Calculated properties

C18H18N8NiO2 in P-1
functional: r2SCAN+rVV10
valence band effective density of states N_v at 300 K: 6.1e+20 per cm³
splitting between the top valence band and the next same-spin band: 0.37 eV
energy offset to the valence-band maximum of the other spin channel: 0.38 eV

KPu2F11 in Ibam
functional: r2SCAN+U
largest local spin moment inside an integration sphere: 2.65 μB
stabilization energy of the best altermagnetic state over the best competing magnetic state: -2.1 meV per magnetic atom

Ti6SnN in R-3m
functional: DFT (r2SCAN)
CIE L*: 82
color coordinate a*: -4
CIELAB b*: 8
colour coordinate C* (CIELAB): 9

VMn6Ge in P4/mmm
functional: DFT (r2SCAN)
bare intraband plasma frequency ħω_p: 3.62 eV
minimum unscreened plasma energy over polarizations: 3.56 eV
lowest plasmon energy ħω_pl: 15.20 eV
opaque-surface solar absorptance α_sol: 49 %
visible light transmittance of a 10 nm film: 32 %
spectral width of the hyperbolic regime: 0.00 eV

HfTa2Sb in Cmcm
functional: DFT (r2SCAN)
5d orbital population per Hf atom (occupied states): 3.3
centroid of the occupied Hf 5d PDOS (E_F = 0): -2.34 eV
5d orbital population per Ta atom (occupied states): 4.1
centroid of the occupied Ta 5d PDOS (E_F = 0): -2.03 eV
5s orbital population per Sb atom (occupied states): 1.4
centroid of the occupied Sb 5s PDOS (E_F = 0): -10.88 eV

HfVFe4 in F-43m
functional: DFT (r2SCAN)
slope of ln(magnetic moment) vs. ln(volume): 1.13
K: 148 GPa

BiCuGe2O6 in C2/c
functional: DFT (r2SCAN)
4s orbital population per Ge atom (occupied states): 0.5
occupied Ge 4s band centre relative to the VBM: -9.32 eV
4p orbital population per Ge atom (occupied states): 1.0
occupied Ge 4p band centre relative to the VBM: -6.19 eV
2p orbital population per O atom (occupied states): 5.0
occupied O 2p band centre relative to the VBM: -4.60 eV

La2Ir4Sn3Ge in P-4m2, 119Sn Mössbauer spectrum
functional: DFT (r2SCAN)
mean IS (vs. CaSnO3 or SnO2): 1.53 mm/s

La3Rh4Ga2 in C2/m
functional: DFT (r2SCAN)
5d orbital population per La atom (occupied states): 2.0
centroid of the occupied La 5d PDOS (E_F = 0): -2.36 eV
4f orbital population per La atom (occupied states): 0.2
centroid of the occupied La 4f PDOS (E_F = 0): -1.83 eV
4d orbital population per Rh atom (occupied states): 8.4
centroid of the occupied Rh 4d PDOS (E_F = 0): -2.38 eV

Ba2FeInO5 in Imma
functional: r2SCAN+U
5p orbital population per In atom (occupied states): 0.7
occupied In 5p band centre relative to the VBM: -3.22 eV
2p orbital population per O atom (occupied states): 5.2
occupied O 2p band centre relative to the VBM: -2.07 eV

MgMo2O2(PO4)2 in P1
functional: r2SCAN+U shifted to the HSE06 gap
refractive index at 589 nm in a direction 21° from the a axis: 2.15
index of refraction at 50° to the b-axis for a wavelength of 589 nm: 2.28
index of refraction at 40° to the b-axis for a wavelength of 589 nm: 1.92

Cs2SiCl5F in I4mm
functional: r2SCAN+rVV10 shifted to the HSE06 gap
E_onset (direct absorption, α = 1/μm): 5.69 eV
theoretical absorption edge offset above E_g: 0.62 eV
E_onset (direct absorption, α = 10/μm): 8.06 eV
linear absorption coefficient (direct transitions, 589 nm): 0.00 per μm
theoretical maximum power conversion efficiency of a 0.5 μm thick solar cell from direct absorption: 0.0 %